Simulation summary

According to DD-PBE0 on HSE06 geometries, hafnium-site zirconium complexed with hafnium-site silicon in o-HfO$_{2}$ (space group Pca2$_{1}$, No. 29) (charge -1, spin 1/2, about C1 symmetry, nucleus: Hf with 7 O at 2.11 to 2.25 Å, 3.28 Å from the atom with the most spin) (remark: the electron may be partly the host's own) has a net spin within the atom's Voronoi cell of 0.008 electrons.

At the r²SCAN on HSE06 geometries level, oxygen at an interstitial site complexed with silicon-site titanium in 4H-SiC (space group P6$_{3}$mc, No. 186) (4H polytype, charge -1, spin 1/2, on the quasi-cubic site of Si, about Cs symmetry, nucleus: C with 4 Si at 1.86 to 1.90 Å, 4.68 Å from the atom with the most spin, mean of 2 alike) (remark: this charge is never the stable one; sensitive to the k-mesh) shows a net spin within the atom's Voronoi cell of 0.011 electrons.